ωB97M-V//ωB97X-D3(BJ) run on gaseous SF3, name: sulfur trifluoride finished: S 3p share of the extra electron's orbital in the relaxed anion = 74 %, F 2p share of the extra electron's orbital in the relaxed anion = 25 %, root-mean-square radius of the extra electron's orbital in the relaxed anion = 1.4 Å
ωB97M-V//ωB97X-D3(BJ) run on gaseous SH(OiPr), name: hydrido(isopropoxo)sulfur finished: S 3p share of the extra electron's orbital in the relaxed anion = 85 %, O 2p share of the extra electron's orbital in the relaxed anion = 10 %, root-mean-square radius of the extra electron's orbital in the relaxed anion = 1.6 Å
ωB97M-V//ωB97X-D3(BJ) run on gaseous S3, name: trisulfur finished: S 3p share of the extra electron's orbital in the relaxed anion = 99 %, root-mean-square radius of the extra electron's orbital in the relaxed anion = 1.9 Å
ωB97M-V//ωB97X-D3(BJ) run on gaseous SFCl, name: chlorofluorosulfur finished: S 3p share of the extra electron's orbital in the relaxed anion = 79 %, Cl 3p share of the extra electron's orbital in the relaxed anion = 12 %, F 2p share of the extra electron's orbital in the relaxed anion = 8 %, root-mean-square radius of the extra electron's orbital in the relaxed anion = 1.6 Å
ωB97M-V//ωB97X-D3(BJ) run on gaseous SCl2, name: sulfur dichloride finished: S 3p share of the extra electron's orbital in the relaxed anion = 76 %, Cl 3p share of the extra electron's orbital in the relaxed anion = 23 %, root-mean-square radius of the extra electron's orbital in the relaxed anion = 1.7 Å
ωB97M-V//ωB97X-D3(BJ) run on gaseous H2S2, name: disulfane finished: S 3p share of the extra electron's orbital in the relaxed anion = 96 %, root-mean-square radius of the extra electron's orbital in the relaxed anion = 2.1 Å
ωB97M-V//ωB97X-D3(BJ) run on gaseous AuS, name: gold monosulfide finished: S 3p share of the extra electron's orbital in the relaxed anion = 90 %, Au 5d share of the extra electron's orbital in the relaxed anion = 6 %, root-mean-square radius of the extra electron's orbital in the relaxed anion = 1.6 Å